According to DFT (r2SCAN), interstitial H in amorphous In-Si oxide (In:Si = 14:1) (152-atom sample no. 6) (remark: a learned potential made the glass; not checked against measurements) has a mean relative energy of all O-site configurations vs. the lowest-energy structure found, charge +1 of 0.91 eV and a standard deviation of the energy over all O sites, charge +1 of 0.45 eV.